Calculated properties

| formula | space group | case | method | remark | result |
|---|---|---|---|---|---|
| silicon carbide | F-43m, cubic | Si substituting for C at the core of the Si-core 90° Shockley partial, Burgers vector 1/6⟨112⟩, line along ⟨110⟩, glide plane (111), core structure: glide set, with the double-period reconstruction, one defect per 12.3 Å of line | HSE06 on r2SCAN geometries | the same calculation in r2SCAN missed its lab check in Si | defect–dislocation binding energy at EF = EV + 0.64 eV, positive for attraction 3.18 eV; defect–dislocation binding energy at EF = EV + 2.23 eV, positive for attraction 2.34 eV |
| silicon | Fd-3m, cubic | gallium interstitial at the 90° Shockley partial, Burgers vector 1/6⟨112⟩, line along ⟨110⟩, glide plane (111), core structure: glide set, with the double-period reconstruction, one defect per 15.4 Å of line | DFT (r2SCAN) | this method missed its lab check | defect–dislocation binding energy at EF = EV + 0.07 eV, positive for attraction 1.21 eV; defect–dislocation binding energy at EF = EV + 0.59 eV, positive for attraction 1.21 eV |
| gallium arsenide | F-43m, cubic | substitutional Te on the As site at the Ga-core undissociated 60° dislocation, Burgers vector 1/2⟨110⟩, line along ⟨110⟩, glide plane (111), core structure: glide set, with a 5/7 ring and a single period, one defect per 16.0 Å of line | DFT (r2SCAN) | this method missed its lab check in Si; includes the potential of a charged line, which depends on the cell | binding energy to the dislocation in charge state +1 (positive = attractive) 0.33 eV |